DFT results

We ran DD-PBE0 on HSE06 geometries on a missing Y atom (v(Y)) in cubic Y2O3 (charge 0, spin 1/2, on the Y site with 6 O at a mean 2.28 Å, about C2 symmetry, nucleus: Y with 6 O at 2.23 to 2.35 Å, 5.02 Å from the atom with the most spin, mean of 2 alike) (remark: the isotropic part lacks core polarization) and found that its isotropic hyperfine constant a of yttrium-89 is -0.75 MHz and its ⁸⁹Y uniaxial hyperfine constant (A∥ − a_iso)/2 is -0.16 MHz.